Calculations on the reaction Ru(CH2CHCH2)2(cod)(g) + 3 CH3CH2OH(g) → Ru(s) + 14/3 CH3CHCH2(g) + 3 CH3CHO(g) (cod: 1,5-cyclooctadiene) with RPBE//rev-vdW-DF2 (remark: this method missed its lab check, putting depositions too far uphill) yield a reaction energy (electronic) of -0.63 eV, a reaction free energy at 200 °C with each gas at 1 bar of -4.86 eV, a reaction free energy at 300 °C with each gas at 1 bar of -5.64 eV and a reaction free energy at 400 °C with each gas at 1 bar of -6.42 eV.
With RPBE//rev-vdW-DF2, we obtain for the molybdenum film growth reaction Mo(CH2CHCH2)4(g) + 8 O3(g) → Mo(s) + 12 CO2(g) + 10 H2(g) (remark: this method missed its lab check, putting depositions too far uphill) a reaction energy (electronic) of -59.78 eV, a reaction free energy at 200 °C with each gas at 1 bar of -69.17 eV, a reaction free energy at 300 °C with each gas at 1 bar of -70.83 eV and a reaction free energy at 400 °C with each gas at 1 bar of -72.49 eV.